Task: estimate the r2SCAN+rVV10 result for Te₇S₂ in #5.
Answer: shear modulus 10 GPa and Young's modulus 26 GPa

Q: What does r2SCAN+rVV10 give for TlBiSe₂ in #227?
A: The shear modulus is 24 GPa and the Young's modulus is 61 GPa.

Task: estimate the r2SCAN result for Y₅As₃ in #193.
Answer: shear modulus 48 GPa and Young's modulus 120 GPa

Q: What does r2SCAN+U give for YTiO3 in P21?
A: The shear modulus is 69 GPa and the Young's modulus is 179 GPa.

Q: What does PBEsol give for Sc₂Mg₁₂N₃ in #164?
A: The shear modulus is 31 GPa and the Young's modulus is 79 GPa.

Q: What does r2SCAN+rVV10 give for BaAgN in #131?
A: The shear modulus is 30 GPa and the Young's modulus is 80 GPa.

Q: What does r2SCAN give for anti-NiAs-type NbN?
A: The shear modulus is 212 GPa and the Young's modulus is 525 GPa.
As measured, NbN (phase not stated) has a shear modulus of 156 GPa (isotropic average). As measured, NbN (ε, hexagonal, P63/mmc) has a Young's modulus of 480 GPa.

Q: What does r2SCAN+rVV10 give for TlSmW₂O₈ in #15?
A: The shear modulus is 50 GPa and the Young's modulus is 130 GPa.